DFT results

Within r2SCAN, cobalt replacing nickel in InNiSn [#216] (1 in every 8 substituted) is found to have a density of states within about 0.4 eV of the Fermi level of 0.405 states/eV per atom.

A (010)-oriented surface of Ca₂Pt₂In [#15] (t_film = 8.5 Å) was studied in r2SCAN, where its mean distance to the nearest neighbour equals 2.733 Å, its distance between the film's outermost nuclei equals 7.362 Å and its shortest distance between two atoms equals 2.593 Å.

A (001)-oriented surface of WMo₂Ge₆ [#69] (t_film = 14.0 Å) was studied in r2SCAN, where its mean distance to the nearest neighbour equals 2.613 Å, its distance between the film's outermost nuclei equals 11.86 Å and its shortest distance between two atoms equals 2.555 Å.

Within rVV10, InAlS3 [C2/m] is found to have a mean electron effective mass of 0.22 m_e.

Within TM, the (100) surface of Sr5S4Se [C2/m] (6.1 Å film) is found to have an electron affinity of 2.94 eV.

rock salt ZrC [#225] was studied in r2SCAN+SOC, where its density of states within about 0.4 eV of the Fermi level equals 0.134 states/eV per atom.

Within PET-OMat-S+D3(BJ) (machine-learned potential), Ga substituting for Cd (site 2 of 2) in Mg3Cd2HgS6 [Cm] (1 in 6) is found to have a substitution energy of 0.10 eV.

A neutral Li vacancy in LiGeBiTe3 [P3m1] (24-atom cell, from the pure elements) was studied in AM05 (remark: doubtful: it includes the strain energy of another functional's geometry), where its formation energy equals 1.80 eV.

Within HSE06, TaWGeSi₃ [#99] is found to have a density of states within about 0.4 eV of the Fermi level of 0.188 states/eV per atom.

TiSi3O8 [Immm] was studied in MACE-MPA-0 (machine-learned potential), where its formation energy equals -2.83 eV/atom.

Within HSE06, Zn₃Ga₂Se₆ [#146] is found to have a calculated widest gap near the Fermi level of 2.245 eV and a calculated gap between filled and empty levels of 2.245 eV.

Within HSE12s, FeRh₂Co [#119] is found to have a density of states within about 0.4 eV of the Fermi level of 0.490 states/eV per atom, a spin polarisation near the Fermi level of -49.60 % and a largest spin moment on one atom of 3.621 μB.

Within PBEsol, Y₆P₂As₃Sb [#12] is found to have a bulk modulus of 81 GPa.

Within r2SCAN-L, a (001)-oriented surface of CaZnP [#12] (t_film = 18.8 Å) (remark: doubtful: it includes the strain energy of another functional's geometry) is found to have a surface energy of 0.56 J/m2.

Within PBEsol, the (010) surface of Cs2In2As2O [C2/m] (4.3 Å film) is found to have an ionization energy of 2.64 eV.

Hafnium replacing scandium (next to 10 Cu and 8 Ni) in Sc₂Ni₅Cu₅ [#47] (1 in every 4 substituted) was studied in HSE06 (remark: doubtful: it includes the strain energy of another functional's geometry), where its substitution energy equals 0.39 eV.